Task: estimate the HISS result for a (001)-oriented HfTiSi2O8 surface (Immm) (9.6 Å film).
Answer: ionization energy 8.71 eV

Task: estimate the DFT (r2SCAN) result for a (100)-oriented Rb3AuSn4 surface (Pmmn) (14.1 Å film).
Answer: ionization energy 3.16 eV

Q: What does r2SCAN+D3(BJ)-ATM give for the (11-20) surface of BaMoSbO6 (P312) (10.8 Å film)?
A: The ionization energy is 6.60 eV.

Q: What does mBEEF give for a (100)-oriented Mg2AgGaSe4 surface (I-42m) (11.9 Å film)?
A: The ionization energy is 6.34 eV.

Task: estimate the vdW-DF3-opt2 result for a (101)-oriented CsAlTe2 surface (I4/mcm) (13.9 Å film).
Answer: ionization energy 4.67 eV

Task: estimate the LDA+U result for a two-dimensional crystal of CoTeI (C2/m) (1 layer).
Answer: ionization energy 4.94 eV

Task: estimate the DFT (LDA) result for a (001)-oriented Tl2Pd3Se4 surface (Fmmm) (12.0 Å film).
Answer: ionization energy 4.81 eV

Task: estimate the r2SCAN+D3(BJ) result for a (010)-oriented SrYCuS3 surface (P21/m) (7.7 Å film).
Answer: ionization energy 4.85 eV